First-principles data

Compound & Symmetry & System & Method & Remark & Result \\
\hline
Hf₄CrN₃ & P6₃/mmc & substitutional C impurity at the N site (site 2 of 2), 5.56% C-doped & PBEsol & - & lattice constant a 3.156 Å; lattice constant c 24.36 Å; mean distance from the doped site to its 6 nearest neighbours 2.244 Å; change in volume per atom 0.215 % \\
Cs₂KZrOF₅ & I4mm & neutral interstitial H atom, supercell of 30 atoms & SOGGA11 & - & net spin moment of the cell 0.998 μB; largest spin moment on one atom 0.649 μB \\
BeZnCuGaSe4 & I-4 & - & PET-OMAD-S (machine-learned potential) & - & transverse speed of sound in a polycrystal 2.501 km/s; elastic Debye temperature 304.0 K \\
NiSiSe & - & (100)-oriented slab, ~8 Å thick & r²SCAN & - & electron affinity 4.7 eV \\
Cu₂Al₃ & P3̄m1 & substitutional Pd impurity at the Cu site, 1 of 12 replaced & r²SCAN & doubtful & substitution energy -1.7 eV \\
HfZrAuAg & P4mm & (1 1 0) facet, 7.3 Å thick film & HSE06 & - & work function 4.3 eV \\
orthorhombic perovskite sodium iron trifluoride & - & (1 0 0) facet, 8.5 Å thick film & HISS & - & ionization potential 6.4 eV \\
Rb₅NaO₂Te & P4/mmm & neutral O vacancy, 36-atom supercell, elemental reference states & SevenNet-l3i5 (machine-learned potential) & - & defect formation energy 2.6 eV \\
SrPd₃CuAg & P6₃/mmc & - & r²SCAN & - & calculated band gap 0.0 eV \\
RhFeNi₂O₆ & R3 & neutral Ni on the Rh site, supercell of 40 atoms & r²SCAN+rVV10 & - & net spin moment of the cell 29 μB; largest spin moment on one atom 3.862 μB \\
Co3Zn & P-6m2 & (11-20) surface, 7.5 Å film & r²SCAN & doubtful & spin polarisation near the Fermi level -48.59 % \\
Nb₂Ir₆Al₃Si & I4mm & - & r²SCAN & - & energy of formation -0.9 eV per atom \\
Heusler TiCu₂Al & - & - & HSE12s+SOC & - & density of states within about 0.4 eV of the Fermi level 0.327 states/eV per atom \\
TaWMo & I4mm & (110) surface, 13.5 Å film & r²SCAN+SOC & - & density of states within about 0.2 eV of the Fermi level 0.589 states/eV per atom \\
LaRu & P63/mmc & neutral O interstitial, 32-atom cell, from the pure elements & r²SCAN & doubtful & defect formation energy -3.8 eV \\
HfAuAg & P4/mmm & (110) surface, 7.5 Å film & PBEsol & - & work function 4.5 eV \\
Ge3Si4C3 & Cm & - & PBEsol & - & volume 14 Å³ per atom \\
LiBeN & P21/c & (001) surface, 7.1 Å film & HSE06 & - & calculated band gap 2.4 eV \\
Ti₃WCu₂ & P4/mmm & - & PBEsol & - & bulk modulus 156 GPa \\
ZrTe & P-6m2 & Mn substituting for Zr, 1 in 18 & BLYP & - & density of states within about 0.4 eV of the Fermi level 0.424 states/eV per atom; spin polarisation near the Fermi level 10.63 %; net spin moment of the cell 3.552 μB; largest spin moment on one atom 3.922 μB \\
HfSiC₂ & P4̄m2 & neutral Hf vacancy, 32-atom supercell, elemental reference states & PBEsol & - & defect formation energy 3.4 eV \\
Cu₂HgSnS₂Te₂ & Fmm2 & substitutional Ag impurity at the Hg site, 1 of 4 replaced & AM05 & - & density of states within about 0.4 eV of the Fermi level 0.285 states/eV per atom \\
Ag₂GaBS₄ & C2 & - & HSE06 & - & calculated band gap 2.8 eV \\
Rh₃NiB₂ & C2/m & neutral B vacancy (6-fold site), supercell of 36 atoms & r²SCAN & - & density of states within about 0.4 eV of the Fermi level 0.656 states/eV per atom \\
MgSc₂Co & P4/mmm & - & LDA & doubtful: it includes the strain energy of another functional's geometry & energy of formation -0.2 eV per atom \\
ordered HfTa₁.₅Nb₀.₅WSi₂ & Pm & - & PBEsol & - & calculated band gap 0.0 eV \\
Cd2Hg2SeTe3 & Amm2 & Cl substituting for Te (site 2 of 2), 1 in 12 & mBEEF & - & calculated gap between filled and empty levels 0.000 eV \\
TiCoAl & Cmcm & (0 0 1) facet, 6.0 Å thick film & r²SCAN & - & density of states within about 0.2 eV of the Fermi level 0.774 states/eV per atom \\
tin ditelluride & R3̄m & - & SevenNet-0 (machine-learned potential) & doubtful: it includes the strain energy of another functional's geometry & energy of formation -0.2 eV per atom \\
YWN₃ & Pmc2₁ & neutral N vacancy (site 1 of 3), 30-atom supercell, elemental reference states & PET-OMat-S (machine-learned potential) & - & defect formation energy 2.1 eV \\
Ga₄AlN₃P₂ & C2 & - & PBEsol & - & lattice constant a 10.76 Å; lattice constant b 4.874 Å; lattice constant c 7.615 Å; density 4.773 g/cm³; mean distance to the nearest neighbour 2.026 Å; β of the conventional cell 134.4 ° \\
CsVS₂O₈ & P3̄ & neutral O vacancy (2-fold site), supercell of 36 atoms & r²SCAN & - & net spin moment of the cell 6 μB; largest spin moment on one atom 1.872 μB \\